Calculations on a Ni4Rh(001) slab (No. 139) (8.7 Å slab) with r²SCAN+rVV10 yield a vacuum work function of 4.94 eV.
Calculations on a Ni5Pd4Fe4(100) slab (No. 87) (4.7 Å slab) with AM05 yield a vacuum work function of 4.28 eV.
Calculations on the (110) surface of Zr6C5 (C2/m) (14.2 Å film) with PBEsol yield a vacuum work function of 2.62 eV.
Calculations on an InRu3Nb2(110) slab (No. 123) (6.7 Å slab) with vdW-DF-cx yield a vacuum work function of 4.35 eV.
With BEEF-vdW, we obtain for a corundum-type divanadium trioxide(10-11) slab (No. 167) (7.9 Å slab) (remark: doubtful) a vacuum work function of 4.43 eV. Experiment gives V2O3 (R-3c) a work function of 4.9 eV (average for clean surface).
Calculations on a Sn2Rh(101) slab (No. 140) (4.2 Å slab) with PBEsol yield a vacuum work function of 4.59 eV.
Calculations on a PdMnNb2(110) slab (No. 123) (6.1 Å slab) with r²SCAN yield a vacuum work function of 4.30 eV.
With optPBE-vdW, we obtain for an In3Ag3Mg(10-11) slab (No. 148) (12.7 Å slab) a vacuum work function of 4.26 eV.
Calculations on the (010) surface of In3Al2P5 (C2/m) (5.6 Å film) with r²SCAN+SOC yield a vacuum work function of 4.64 eV.
With BEEF-vdW, we obtain for the (110) surface of ScPtSn (F-43m) (11.2 Å film) a vacuum work function of 4.22 eV.
Calculations on an Al2CoMn2B2(100) slab (No. 65) (4.3 Å slab) with r²SCAN+rVV10 yield a vacuum work function of 4.40 eV.
Calculations on the (110) surface of Nb4Ir5Zn (P4/mmm) (8.1 Å film) with PBEsol yield a vacuum work function of 4.65 eV.
With SCAN, we obtain for a SnSi8C(010) slab (No. 8) (5.6 Å slab) a vacuum work function of 4.81 eV.
Calculations on a Ga2ZnIr3(110) slab (No. 123) (8.5 Å slab) with HSE06 yield a vacuum work function of 5.01 eV.
Calculations on a TaCrC2(110) slab (No. 123) (8.6 Å slab) with HISS (remark: doubtful) yield a vacuum work function of 4.42 eV.
Calculations on a ZnCuHf(10-10) slab (No. 189) (17.5 Å slab) with HSE12 yield a vacuum work function of 3.91 eV.
Calculations on the (100) surface of BaCuGe3 (I4mm) (9.0 Å film) with PBEsol+SOC yield a vacuum work function of 3.57 eV.
With BEEF-vdW, we obtain for a PtRhMo(110) slab (No. 107) (5.8 Å slab) a vacuum work function of 5.10 eV.
With HSE06, we obtain for a ZnAgSr2(110) slab (No. 123) (5.4 Å slab) a vacuum work function of 2.53 eV.
With r²SCAN, we obtain for a RuNbP(010) slab (No. 62) (7.4 Å slab) a vacuum work function of 4.43 eV.
Calculations on a RuV11(001) slab (No. 71) (18.7 Å slab) with SOGGA yield a vacuum work function of 4.80 eV.
With PBEsol, we obtain for the (001) surface of IrPt (I41/amd) (7.8 Å film) a vacuum work function of 5.72 eV.
With r²SCAN, we obtain for a (100) slab of GaZnCuIr (around 10 Å in thickness) a vacuum work function of 4.53 eV.
With PBEsol, we obtain for a MoGeO2(11-20) slab (No. 166) (4.2 Å slab) a vacuum work function of 3.80 eV.